Calculated properties

a-Al$_{2}$O$_{3}$ with OH coverage of 7.2 nm⁻², N atom (bonded to 2 C and Zr, and to Al of the surface) of intact adsorbed Zr(NMe2)4, coverage 0.45 per nm² by PBEsol ΔSCF on r2SCAN+rVV10 geometries (remark: its lab check passed, but had no case like this; one small patch, and a learned potential made the glass; the surface is metastable, as it has a lower form; at best metastable, as a reacted form is lower) → N 1s BE (vs. E$_{vac}$ of the adsorbate-free surface, one-point calibration to experiment) 403.42 eV
clean m-HfO$_{2}$($\bar{1}$11), N atom (in C4H10N; bonded to 2 C, and to Hf of the surface) of the adsorbed product of the step SiH2(NEt2)2 → SiH2(NEt2)* + NEt2*, coverage 0.76 per nm² by PBEsol ΔSCF on r2SCAN+rVV10 geometries (remark: its lab check passed, but had no case like this; the product may have lower forms) → N 1s BE (vs. E$_{vac}$ of the adsorbate-free surface, one-point calibration to experiment) 402.13 eV
amorphous Si$_{3}$N$_{4}$ (F: 4.3 nm⁻², NH: 4.3 nm⁻²), surface N atom (bonded to H and Si, and to O of the adsorbate; 0.4 Å below the adsorbate-free surface's top heavy atom) beside reacted O3 (split into O (on N) and O2 (on Si)), coverage 0.86 per nm² by r2SCAN ΔSCF on r2SCAN+rVV10 geometries (remark: its lab check passed, but had no case like this; one small patch, and a learned potential made the glass; the surface is metastable, as it has a lower form; other products may be lower) → N 1s BE (vs. E$_{vac}$ of the adsorbate-free surface, one-point calibration to experiment) 405.44 eV, N 1s binding energy shift relative to the substrate peak 2.62 eV, initial-state contribution to the N 1s core-level shift relative to the substrate peak 2.33 eV, screening component of the substrate-referenced nitrogen 1s binding-energy shift 0.29 eV
OH-terminated m-ZrO$_{2}$($\bar{1}$11) (4.5 bridging OH nm⁻²), N atom (in C16H41HfN4; bonded to 2 C and Hf; N-C 1.45 to 1.46 Å, N-Hf 2.06 Å; one of 2 alike) of reacted Hf(NEt2)4 (turned into C16H41HfN4 (with H from the slab, on O)), coverage 0.56 per nm² by r2SCAN ΔSCF on r2SCAN+rVV10 geometries (remark: its lab check passed, but had no case like this; other products may be lower) → N 1s BE (vs. E$_{vac}$ of the adsorbate-free surface, one-point calibration to experiment) 401.88 eV
clean AlN(10$\bar{1}$0) slab, N atom (in C6H18N3Ti; bonded to 2 C and Ti, and to Al of the surface; one of 2 alike) of the adsorbed product of the step Ti(NMe2)4 → Ti(NMe2)3* + NMe2*, coverage 1.08 per nm² by r2SCAN ΔSCF on r2SCAN+rVV10 geometries (remark: its lab check passed, but had no case like this; the product may have lower forms) → N 1s BE (vs. E$_{vac}$ of the adsorbate-free surface, one-point calibration to experiment) 403.48 eV, N 1s binding energy shift relative to the substrate peak 2.37 eV, initial-state contribution to the N 1s core-level shift relative to the substrate peak 2.08 eV, screening component of the substrate-referenced nitrogen 1s binding-energy shift 0.29 eV